First-principles data

## GaN:Ca,Si (8.33 and 8.33 cat%, respectively), layered hexagonal structure with the layers fixed flat, epitaxial constraint: wurtzite-phase (0001), biaxial strain 0%, single quasirandom configuration, Ga40Ca4Si4N48
HSE06 on r2SCAN+rVV10 geometries results
remark: this method missed its lab check
computed bandgap energy (counting any defect levels): 2.87 eV